Computed values

* α-cristobalite SiO₂(101) surface with 4.9 single silanol groups per nm², band of the bend of CH bonded to two C and O (mixed with the umbrella of CH3 bonded to C; 6 modes per cell) at the reacting site after the step O-H* + Hf(OiPr)4 → O-Hf(OiPr)3* + iPrOH, in-plane cell area of 1.6 nm²: rev-vdW-DF2 (remark: such values missed their lab check in r2SCAN+rVV10; the product may have lower forms) harmonic vibrational frequency (intensity-weighted average) 1319 cm^-1
* monoclinic gallia, Zn–S defect pair (ZnGa–SO), charge +3, at a 6-fold site of Ga and a 4-fold site of O, C1 but nearly Cs symmetry, local vibrational mode: the 2nd highest of 2, an asymmetric O-S-O stretch: PBEsol at r2SCAN's lattice (remark: its lab check passed, but had no case like this) harmonic vibrational frequency 874 cm^-1
* bixbyite indium sesquioxide (Ia3̄), O–Hf defect pair (Oᵢ–Hf_In), charge -1, C1 symmetry, local vibrational mode: the 4th highest of 5, mostly of atoms other than the defect's O: r2SCAN (remark: its lab check passed, but had no case like this; may lie within the host's longitudinal optical band) harmonic vibrational frequency 652 cm^-1, harmonic LVM frequency with the defect's ¹⁶O replaced by ¹⁸O 649 cm^-1
* monoclinic hafnium dioxide, Si–Sc defect pair (SiHf–ScHf), charge -2, C1 symmetry, local vibrational mode: the 2nd highest of 2, mainly a stretch of O-Si: PBEsol at r2SCAN's lattice (remark: its lab check passed, but had no case like this; may lie within the host's longitudinal optical band) harmonic vibrational frequency 793 cm^-1
* Si(001)-2×1 surface without adsorbates, band of the Ge-H stretch of GeH3 bonded to Si (the lower in wavenumber of 2 such; one mode per cell) at the reacting site after the step GeH4(g) → GeH3* + H* (at the two atoms of one dimer (bare Si and bare Sn)), in-plane cell area of 2.4 nm²: r2SCAN+rVV10 (remark: the product may have lower forms) harmonic frequency 2100 cm^-1, 0→1 transition wavenumber (Morse oscillator estimate) 2016 cm^-1, harmonic wavenumber ν̃ of the deuterated analogue (D instead of H) 1491 cm^-1
* clean Rh(111), band of the C-H stretch of CH3 bonded to N (the higher in wavenumber of 2 such; 2 modes per cell) at the reacting site before the step NMe2* + H* → HNMe2 (earlier: HNMe2 dissociates at a bond to H), in-plane cell area of 1.0 nm²: rev-vdW-DF2 (remark: such values missed their lab check in r2SCAN+rVV10) harmonic vibrational frequency (intensity-weighted average) 2913 cm^-1
* β-Si₃N₄(0001) surface terminated with 6.0 NH₂ and 6.0 NH per nm², band of the symmetric N-H stretch of NH2 bonded to Si (one mode per cell) at the reacting site before the step N-HfCl3* + N2H4 → N-HfCl2(NHNH2)* + HCl (earlier: HfCl4 binds at N-H and loses Cl as HCl), in-plane cell area of 1.5 nm²: r2SCAN+rVV10 (remark: such values missed their lab check in r2SCAN+rVV10) harmonic frequency 3549 cm^-1, 0→1 transition wavenumber (Morse oscillator estimate) 3392 cm^-1, harmonic wavenumber ν̃ of the deuterated analogue (D instead of H) 2568 cm^-1
* hydroxylated α-Al2O3(0001), with 15.3 bridging OH per nm², band of the rock of CH2 bonded to two C (the higher in wavenumber of 2 such; one mode per cell) at the reacting site after the step Ru(chd)(CO)3 → Ru(chd)(CO)2* + CO (chd = 1,3-cyclohexadiene), 1.4 nm² cell: rev-vdW-DF2 (remark: such values missed their lab check in r2SCAN+rVV10; the product may have lower forms) harmonic frequency 1015 cm^-1
* amorphous InGaZnO4 with 6.9 OH per nm², band of the Al-O stretch of O bonded to Al and two Zn (mixed with the skeletal bend at Zn bonded to four O; one mode per cell) at the reacting site before the step O-AlCl2* + H2O → O-AlCl(OH)* + HCl (earlier: AlCl3 monomer binds at O-H and loses Cl as HCl), 1.2 nm² cell: rev-vdW-DF2 (remark: such values missed their lab check in r2SCAN+rVV10; one small patch, and a learned potential made the glass) harmonic frequency 810 cm^-1
* Ge (germanium), Si–Si defect pair (SiGe–SiGe), at the measured lattice, charge 0, D3d symmetry, local vibrational mode: the highest of 3, shared by the defect's Si and Si: PBEsol vibrational wavenumber in the harmonic approximation using a cell with 64 sites and a single k point 446 cm^-1
* 4H-silicon carbide, Ti–C defect pair (TiSi–CSi), 4H polytype, charge -1, C1 symmetry, local vibrational mode: the highest of 5, mostly of atoms other than the defect's C, in a phonon gap: r2SCAN (remark: its lab check passed, but had no case like this) harmonic vibrational frequency 716 cm^-1, vibrational wavenumber in the harmonic approximation using a cell with 96 sites and a single k point 713 cm^-1
* 2H-tungsten diselenide, H–Ta defect pair (Hᵢ–Ta_W), 2H polytype, at the measured lattice, charge 0, C2v symmetry, local vibrational mode: the 2nd highest of 3: PBEsol harmonic vibrational frequency 1365 cm^-1
* bare Ir(111), band of the Al-Cl stretch of Cl bonded to Al and Ir (one mode per cell) at the reacting site after the step AlCl3 → AlCl2* + Cl*, 1.0 nm² cell: r2SCAN+rVV10 (remark: such values missed their lab check in r2SCAN+rVV10; the product may have lower forms) harmonic frequency 387 cm^-1
* rhombohedral LaAlO3 (R-3c), Mg on Al's site next to interstitial H, charge 0, C1 symmetry, local vibrational mode: the highest of 4, mainly a stretch of O-H: RPBE at r2SCAN's lattice (remark: may depend on the cell's size and k-points; rough, as the stretch pulls hard on its neighbours) harmonic vibrational frequency 3053 cm^-1
* clean Ru(0001), band of the antisymmetric Ru-C stretch of C bonded to two C and four Ru (mixed with the antisymmetric Ru-C stretch of CH bonded to two C and two Ru; one mode per cell) at the reacting site after the step RuCp2 → C10H9Ru* + H* (RuCp2 dissociates at a C-H bond of a ring), in-plane cell area of 1.0 nm²: rev-vdW-DF2 (remark: such values missed their lab check in r2SCAN+rVV10; the product may have lower forms) harmonic frequency 456 cm^-1
* bare Mo(110), band of the antisymmetric C-H stretch of CH3 bonded to Ga (2 modes per cell) at the reacting site after the step GaMe3 → GaMe2* + Me*, 1.1 nm² cell: r2SCAN+rVV10 (remark: such values missed their lab check in r2SCAN+rVV10; the product may have lower forms) harmonic vibrational frequency (intensity-weighted average) 3125 cm^-1, 0→1 transition wavenumber (Morse oscillator estimate) 2996 cm^-1, harmonic wavenumber ν̃ of the deuterated analogue (D instead of H) 2314 cm^-1
* wurtzite GaN (P63mc), F on N's site next to Li on Ga's site, charge 0, Cs symmetry, local vibrational mode: the highest of 6, mostly of atoms other than the defect's Li and F: RPBE at r2SCAN's lattice (remark: may lie within the host's longitudinal optical band) vibrational wavenumber in the harmonic approximation using a cell with 72 sites and a single k point 749 cm^-1
* zircon (ZrSiO₄), H–vacancy defect pair (Hᵢ–V_O), charge -3, C1 symmetry, local vibrational mode: the 3rd highest of 3, in a phonon gap: r2SCAN (remark: its lab check passed, but had no case like this; may lie within the host's longitudinal optical band) harmonic vibrational frequency 707 cm^-1
* GaP (gallium(III) phosphide), O–N defect pair (OP–NP), charge -1, C1 symmetry, local vibrational mode: the 2nd highest of 5: HSE06 at r2SCAN's lattice (remark: the cell may be too small) vibrational wavenumber in the harmonic approximation using a cell with 64 sites and a single k point 525 cm^-1
* zinc-blende ZnS, H–Cl defect pair (Hᵢ–Cl_S), charge 0, C2v symmetry, local vibrational mode: the 2nd highest of 4, a bend or wag of H across its bonds to Zn and Zn: HSE06 at r2SCAN's lattice vibrational wavenumber in the harmonic approximation using a cell with 64 sites and a single k point 866 cm^-1